{"formula": "bare TiN(100) against amorphous SiO2 terminated by 4.1 OH per nm²", "case": "initial uptake of ZrCl4 after the inhibitor (dimethylamino)trimethylsilane (100 Pa; a full layer wherever it stays), gas-phase precursor at a pressure of 10 Pa", "xc": "transition-state theory on optB88-vdW//r2SCAN+rVV10 (no better than guessing on published processes)", "remark": "r2SCAN+rVV10 missed its lab check on sticking probabilities; first steps on ideal surfaces, not a film's selectivity; one patch of a glass that a learned potential made; the slab has a lower form; this approach missed its lab check on selectivity; uptake on SiO2 may be too high; uptake on TiN(100) may be too high", "log₁₀ of the uptake-rate ratio of TiN(100) to SiO2 at 150 °C": 11.9, "log₁₀ of the uptake-rate ratio of TiN(100) to SiO2 at 250 °C": 10.7}